Ga2BN3 [Imm2] | PET-OMat-S (machine-learned potential) | formation energy: -0.56 eV atom⁻¹
Cu3SbTeSe3 [Cm] | SG4 (remark: doubtful: it includes the strain energy of another functional's geometry) | formation energy: -0.09 eV atom⁻¹
V7Si [I4/mmm] | r2SCAN | formation energy: -0.20 eV atom⁻¹
PtInF6 [C2/m] | r²SCAN+rVV10 | formation energy: -1.94 eV atom⁻¹